According to PBE, the neutral Te<sub>Cd</sub> defect in ordered Cd<sub>0.5</sub>Hg<sub>0.5</sub>Te (space group R3m) (28-atom supercell) has an average outward breathing displacement of the defect's nearest neighbours of 0.166 Å and a maximum host-atom displacement Δr<sub>max</sub> of 0.289 Å.
According to PBEsol, a neutral Si vacancy (site 3 of 4) in ZrTiSi4 (space group Amm2) (54-atom cell) has an average outward breathing displacement of the defect's nearest neighbours of -0.027 Å and a maximum host-atom displacement Δr<sub>max</sub> of 0.108 Å.
At the rev-vdW-DF2 level, a neutral S-on-W antisite in WMoSe2S2 (space group P-6m2) (24-atom cell) shows an average outward breathing displacement of the defect's nearest neighbours of 0.042 Å and a maximum host-atom displacement Δr<sub>max</sub> of 0.072 Å.
At the r2SCAN level, the neutral V<sub>Al</sub> defect (next to 4 Sb) in ordered Ga<sub>0.4</sub>Al<sub>0.6</sub>P<sub>0.2</sub>Sb<sub>0.8</sub> (space group Cm) (30-atom supercell) shows an average outward breathing displacement of the defect's nearest neighbours of -0.312 Å and a maximum host-atom displacement Δr<sub>max</sub> of 0.328 Å.
At the rev-vdW-DF2 level, the neutral V<sub>Te</sub> defect (next to 3 Ge and 3 Y) in YGe<sub>2</sub>InTe<sub>5</sub> (space group P3m1) (36-atom supercell) shows an average outward breathing displacement of the defect's nearest neighbours of 0.027 Å and a maximum host-atom displacement Δr<sub>max</sub> of 0.175 Å.
According to PBE, a neutral Ga-on-As antisite (next to 1 Ga and 3 In) in InGa2As3 (space group P3m1) (24-atom cell) has an average outward breathing displacement of the defect's nearest neighbours of 0.013 Å and a maximum host-atom displacement Δr<sub>max</sub> of 0.079 Å.
At the PBEsol level, the neutral Mg<sub>Zn</sub> defect in ordered Mg<sub>0.75</sub>Zn<sub>0.25</sub>O (space group Cmmm) (biaxially strained by -1% in the (001) plane ({110} in cubic notation), cell of 32 atoms) shows an average outward breathing displacement of the defect's nearest neighbours of -0.025 Å and a maximum host-atom displacement Δr<sub>max</sub> of 0.026 Å.
At the PBE level, the neutral V<sub>O</sub> defect (site 2 of 4) in Ba<sub>3</sub>TaTi<sub>2</sub>O<sub>9</sub> (space group P4/mmm) (30-atom supercell) shows an average outward breathing displacement of the defect's nearest neighbours of 0.182 Å and a maximum host-atom displacement Δr<sub>max</sub> of 0.182 Å.
According to PBE, the neutral V<sub>Zn</sub> defect (site 3 of 3) in ordered Mg<sub>0.25</sub>Zn<sub>0.75</sub>O (space group R3m) (32-atom supercell) has an average outward breathing displacement of the defect's nearest neighbours of 0.184 Å and a maximum host-atom displacement Δr<sub>max</sub> of 0.239 Å.
At the PBEsol level, the neutral Si<sub>Ge</sub> defect (next to 2 Si, 5 Ti and 2 Zr) in ordered Zr<sub>0.5</sub>Ti<sub>0.5</sub>Si<sub>0.5</sub>Ge<sub>0.5</sub> (space group Pm) (32-atom supercell) shows an average outward breathing displacement of the defect's nearest neighbours of -0.028 Å and a maximum host-atom displacement Δr<sub>max</sub> of 0.050 Å.
At the PBEsol level, a neutral N vacancy (next to 1 Al and 3 In) in InAlN2 (space group P3m1) (under +1.6% of biaxial strain in the (0001) plane (on the ordered crystal's own axes), 36-atom cell) shows an average outward breathing displacement of the defect's nearest neighbours of -0.063 Å and a maximum host-atom displacement Δr<sub>max</sub> of 0.235 Å.
At the PBEsol level, the neutral Te<sub>S</sub> defect in Ga<sub>2</sub>S<sub>2</sub>Te (space group I4<sub>1</sub>md) (30-atom supercell) shows an average outward breathing displacement of the defect's nearest neighbours of 0.036 Å and a maximum host-atom displacement Δr<sub>max</sub> of 0.132 Å.
At the LDA level, the neutral V<sub>Si</sub> defect in 3C-silicon carbide (54-atom supercell) shows an average outward breathing displacement of the defect's nearest neighbours of 0.174 Å and a maximum host-atom displacement Δr<sub>max</sub> of 0.174 Å.
According to r2SCAN, the neutral V<sub>O</sub> defect (site 3 of 6) in CaMn<sub>2</sub>Si<sub>4</sub>O<sub>12</sub> (space group C2) (38-atom supercell) has an average outward breathing displacement of the defect's nearest neighbours of -0.078 Å and a maximum host-atom displacement Δr<sub>max</sub> of 0.125 Å.
According to PBEsol, the neutral V<sub>Ga</sub> defect in GaAlNP (space group Pmm2) (32-atom supercell) has an average outward breathing displacement of the defect's nearest neighbours of -0.095 Å and a maximum host-atom displacement Δr<sub>max</sub> of 0.596 Å.
According to PBEsol, a neutral Cs vacancy (next to 4 Br, 6 Cs and 4 I) in Cs3BrI2 (space group Cmmm) (24-atom cell) has an average outward breathing displacement of the defect's nearest neighbours of 0.001 Å and a maximum host-atom displacement Δr<sub>max</sub> of 0.295 Å.
At the PBE level, the neutral V<sub>Si</sub> defect in GeSi<sub>2</sub>N<sub>4</sub> (space group I-42d) (28-atom supercell) shows an average outward breathing displacement of the defect's nearest neighbours of 0.111 Å and a maximum host-atom displacement Δr<sub>max</sub> of 0.159 Å.
At the PBEsol level, the neutral Mn<sub>Nb</sub> defect in ordered Ta<sub>0.5</sub>Nb<sub>0.5</sub>Mn<sub>2</sub> (space group F-43m) (24-atom supercell) shows an average outward breathing displacement of the defect's nearest neighbours of -0.042 Å and a maximum host-atom displacement Δr<sub>max</sub> of 0.065 Å.
According to PBEsol, the neutral Al<sub>Ga</sub> defect (next to 3 As and 1 P) in Ga<sub>2</sub>AlP<sub>2</sub>As (space group P3m1) (24-atom supercell) has an average outward breathing displacement of the defect's nearest neighbours of 0.003 Å and a maximum host-atom displacement Δr<sub>max</sub> of 0.011 Å.
At the PBE level, the neutral V<sub>Ru</sub> defect (site 1 of 4) in ordered W<sub>0.5</sub>Mo<sub>0.5</sub>Ru<sub>3</sub> (space group Amm2) (-4.5% biaxial strain in the (11-20) plane, 32-atom supercell) shows an average outward breathing displacement of the defect's nearest neighbours of -0.049 Å and a maximum host-atom displacement Δr<sub>max</sub> of 0.176 Å.
At the rev-vdW-DF2 level, the neutral Te vacancy (VTe) (next to 1 Mo and 2 Ti) in WTiMo₂Te₈ (space group Pmm2) (24-atom cell) shows an average outward breathing displacement of the defect's nearest neighbours of 0.275 Å and a maximum host-atom displacement Δr<sub>max</sub> of 0.526 Å.
At the r2SCAN level, the neutral V<sub>Cu</sub> defect (site 2 of 2) in kesterite-type CZTS (32-atom supercell) shows an average outward breathing displacement of the defect's nearest neighbours of -0.051 Å and a maximum host-atom displacement Δr<sub>max</sub> of 0.075 Å.
At the PBEsol level, the neutral V<sub>Ir</sub> defect (site 1 of 2) in Ir<sub>4</sub>ZnAlB<sub>4</sub> (space group C2/m) (30-atom supercell) shows an average outward breathing displacement of the defect's nearest neighbours of -0.226 Å and a maximum host-atom displacement Δr<sub>max</sub> of 0.473 Å.
According to r2SCAN, the neutral Bi<sub>Cu</sub> defect in BiCu (space group P6<sub>3</sub>/mmc) (32-atom supercell) has an average outward breathing displacement of the defect's nearest neighbours of 0.233 Å and a maximum host-atom displacement Δr<sub>max</sub> of 0.267 Å.
According to PBE, a neutral As vacancy (next to 1 Al and 3 Ga) in CuPt-ordered GaAlAs2 (space group R3m) (28-atom cell) has an average outward breathing displacement of the defect's nearest neighbours of -0.207 Å and a maximum host-atom displacement Δr<sub>max</sub> of 0.383 Å.
At the PBEsol level, the neutral Al<sub>Ti</sub> defect in TiTaCo<sub>3</sub>Al<sub>3</sub> (space group P-4m2) (32-atom supercell) shows an average outward breathing displacement of the defect's nearest neighbours of -0.010 Å and a maximum host-atom displacement Δr<sub>max</sub> of 0.057 Å.
According to PBEsol, the neutral Vac<sub>Se</sub> defect in AlVSe<sub>4</sub> (space group I-4) (30-atom supercell) has an average outward breathing displacement of the defect's nearest neighbours of -0.313 Å and a maximum host-atom displacement Δr<sub>max</sub> of 0.704 Å.
According to PBE, a neutral O vacancy (site 3 of 8) in MgZn7O8 (space group Pm) (32-atom cell) has an average outward breathing displacement of the defect's nearest neighbours of -0.157 Å and a maximum host-atom displacement Δr<sub>max</sub> of 0.246 Å.
According to PBE, the neutral C<sub>Si</sub> defect in Si<sub>4</sub>GeC<sub>3</sub> (space group P-43m) (32-atom supercell) has an average outward breathing displacement of the defect's nearest neighbours of -0.254 Å and a maximum host-atom displacement Δr<sub>max</sub> of 0.261 Å.
According to PBEsol, the neutral Y<sub>Cu</sub> defect in Y<sub>2</sub>AuCuSb<sub>4</sub> (space group P-4m2) (32-atom supercell) has an average outward breathing displacement of the defect's nearest neighbours of 0.087 Å and a maximum host-atom displacement Δr<sub>max</sub> of 0.165 Å.
At the PBE level, the neutral V<sub>Mo</sub> defect (site 1 of 2) in δ-molybdenum mononitride (space group P6<sub>3</sub>mc) (32-atom supercell) shows an average outward breathing displacement of the defect's nearest neighbours of 0.001 Å and a maximum host-atom displacement Δr<sub>max</sub> of 0.133 Å.
According to r2SCAN, the neutral Ta<sub>Nb</sub> defect in ordered HfTa<sub>0.5</sub>Nb<sub>0.5</sub>N<sub>2</sub> (space group P3m1) (32-atom supercell) has an average outward breathing displacement of the defect's nearest neighbours of -0.018 Å and a maximum host-atom displacement Δr<sub>max</sub> of 0.020 Å.